Simulation summary

## Rb2K2BeAsP [No. 160], -3% strain applied along the [11-20] axis
DFT (PBEsol) results
remark: doubtful
average high-frequency dielectric constant: 4.614
n_avg (long-wavelength limit, mean over directions): 2.148

## Al2B3As3Sb2 [Imm2], at 4 GPa
MACE-MPA-0 (machine-learned potential) results
remark: doubtful: it relaxed to a cell whose proportions differ from the given one's by over 8%; without LO-TO splitting
top zone-centre optical mode: 491 1/cm